First-principles data

PBEsol predicts that randomly placed Si atoms on Cr sites in Cr3Si [Pm-3n] (6.2 per 100 lattice sites, or 8% of the Cr sites) has a shortest Si–Si distance of 2.29 Å, a minimum interatomic distance r_min for Si-Cr pairs of 2.22 Å and a shortest Cr–Cr distance of 2.18 Å.
PBEsol predicts that Si randomly substituted for Pd in palladium silicide [P-62m, No. 189] (18% of Pd sites, equivalent to 12.2 per 100 total lattice sites) (remark: the lattice partly rebuilt itself on relaxing; a cell changed shape, which a film might not allow) has a shortest Si–Si distance of 2.31 Å, a minimum interatomic distance r_min for Si-Pd pairs of 2.32 Å and a shortest Pd–Pd distance of 2.63 Å.
PBEsol gives a random distribution of silicon vacancies in pentatitanium trisilicide [P6₃/mcm, No. 193] (17% of Si sites, equivalent to 6.2 per 100 total lattice sites) a shortest Si–Si distance of 2.77 Å, a minimum interatomic distance r_min for Si-Ti pairs of 2.47 Å and a shortest Ti–Ti distance of 2.40 Å.
PBEsol gives Ni randomly substituted for Si in nickel monosilicide [Pnma, No. 62] (12% of Si sites, equivalent to 6.2 per 100 total lattice sites) (remark: many defects may have changed form on relaxing; a cell changed shape, which a film might not allow; not fully relaxed) a shortest Si–Si distance of 2.38 Å, a minimum interatomic distance r_min for Si-Ni pairs of 2.13 Å and a shortest Ni–Ni distance of 2.25 Å.